At the r²SCAN+rVV10 level, Ba6N3HCl2 [P-3m1, trigonal] shows a square root of the per-axis mean-square displacement (MSD) of Ba at 0 K of 0.041 Å, a square root of the per-axis mean-square displacement (MSD) of N at 0 K of 0.079 Å, a square root of the per-axis mean-square displacement (MSD) of H at 0 K of 0.172 Å and a square root of the per-axis mean-square displacement (MSD) of Cl at 0 K of 0.063 Å.